With HSE06 ΔSCF on r2SCAN+rVV10 geometries, we obtain for a C atom (in a molecule with no bond to the surface; bonded to 2 H, O and C) of intact adsorbed SiMe3(OEt) on Si(100)-(2×1), with one OH and one H on each dimer, and every OH on the same side of the row (coverage 0.85 per nm²) (remark: its lab check passed, but had no case like this; the surface is metastable, as it has a lower form) a core-level C 1s binding energy (from the vacuum level of the adsorbate-free surface, calibrated to one measured line) of 291.84 eV.
With PBEsol ΔSCF on r2SCAN+rVV10 geometries, we obtain for a C atom (bonded to 3 H and C) of intact adsorbed BuSH on clean m-ZrO2(-111) (0.75 nm⁻² coverage) (remark: its lab check passed, but had no case like this; at best metastable, as a reacted form is lower) a core-level C 1s binding energy (from the vacuum level of the adsorbate-free surface, calibrated to one measured line) of 289.70 eV.
With RPBE ΔSCF on r2SCAN+rVV10 geometries, we obtain for a C atom (bonded to 2 H and 2 C, and to W of the surface) of intact adsorbed tricarbonyl(1,3-cyclohexadiene)ruthenium on pristine W(110) (0.88 nm⁻² coverage) (remark: its lab check passed, but had no case like this; partly dissociated, with a bond stretched by over 18%) a core-level C 1s binding energy (from the Fermi level, calibrated to one measured line) of 285.07 eV.
Calculations on a C atom (in C5H14OSbSeSi; bonded to 3 H and Si; one of 3 alike) of the adsorbed product of the step O-Sb(OEt)2* + Se(SiMe3)2 → O-Sb(OEt)(Se(SiMe3))* + SiMe3(OEt) (earlier: Sb(OEt)3 binds at O-H and loses OEt as EtOH) on OH-terminated α-cristobalite SiO2(101) bearing 4.9 single Si–OH groups per square nanometer (0.61 nm⁻² coverage) with HSE06 ΔSCF on r2SCAN+rVV10 geometries (remark: its lab check passed, but had no case like this; the product may have lower forms; less sure, as electrons probably drifted into a level that the hole pulls down) yield a core-level C 1s binding energy (from the vacuum level of the adsorbate-free surface, calibrated to one measured line) of 289.83 eV.
Calculations on a C atom (bonded to H, 2 C and Hf; one of 5 alike) of intact adsorbed HfCp(NMe2)3 on monoclinic HfO2 (-111) surface after fluorination (18.3 × 10¹⁴ F atoms/cm²) (0.76 nm⁻² coverage) with r2SCAN ΔSCF on r2SCAN+rVV10 geometries (remark: its lab check passed, but had no case like this; the surface is metastable, as it has a lower form; a bond of the surface opens) yield a core-level C 1s binding energy (from the vacuum level of the adsorbate-free surface, calibrated to one measured line) of 291.22 eV.
With r2SCAN ΔSCF on r2SCAN+rVV10 geometries, we obtain for a C atom (bonded to 3 H and C) of intact adsorbed Si(nPr)(OMe)3 on pristine Mo(110) (0.65 nm⁻² coverage) (remark: its lab check passed, but had no case like this; at best metastable, as a reacted form is lower; a charge-transfer final state, so the main line may lie higher) a core-level C 1s binding energy (from the Fermi level, calibrated to one measured line) of 286.61 eV.
With HSE06 ΔSCF on r2SCAN+rVV10 geometries, we obtain for a C atom (in a molecule with no bond to the surface; bonded to 3 H and C; one of 4 alike) of intact adsorbed SiH2(NEt2)2 on β-Si3N4(0001) with 6.0 NH2 and 6.0 NH per nm² (coverage 0.67 per nm²) (remark: its lab check passed, but had no case like this) a core-level C 1s binding energy (from the vacuum level of the adsorbate-free surface, calibrated to one measured line) of 289.27 eV.
With PBEsol ΔSCF on r2SCAN+rVV10 geometries, we obtain for a C atom (bonded to H and C, and to 2 Ir of the surface) of intact adsorbed C2H2 on Ir(111)-(2×2)-O (θ = 1/4, fcc sites) (0.98 nm⁻² coverage) (remark: a bond of the surface opens) a core-level C 1s binding energy (from the Fermi level, calibrated to one measured line) of 283.59 eV.
Calculations on a C atom (in C4H10AlO; bonded to H, O and 2 C) of the adsorbed product of the step AlMe2(OiPr) → AlMe(OiPr)* + Me* on bare Cu(111) (coverage 1.14 per nm²) with r2SCAN ΔSCF on r2SCAN+rVV10 geometries (remark: its lab check passed, but had no case like this; the product may have lower forms) yield a core-level C 1s binding energy (from the Fermi level, calibrated to one measured line) of 286.38 eV.
Calculations on a C atom (bonded to N and 3 C) of intact adsorbed Ta(NtBu)(NEt2)3 on pristine (010) facet of Pnma NiSi (smallest lattice constant b) (0.44 nm⁻² coverage) with PBEsol ΔSCF on r2SCAN+rVV10 geometries (remark: its lab check passed, but had no case like this; the thin slab distorts; the surface is metastable, as it has a lower form; the hole is probably overscreened in this small cell; a charge-transfer final state, so the main line may lie higher) yield a core-level C 1s binding energy (from the Fermi level, calibrated to one measured line) of 286.70 eV.
Calculations on a C atom (bonded to 2 H, N and C; one of 6 alike) of intact adsorbed Ta(NtBu)(NEt2)3 on a-Al2O3 (7.2 OH/nm²) (0.45 nm⁻² coverage) with PBEsol ΔSCF on r2SCAN+rVV10 geometries (remark: its lab check passed, but had no case like this; one small patch, and a learned potential made the glass; the surface is metastable, as it has a lower form; at best metastable, as a reacted form is lower) yield a core-level C 1s binding energy (from the vacuum level of the adsorbate-free surface, calibrated to one measured line) of 289.96 eV.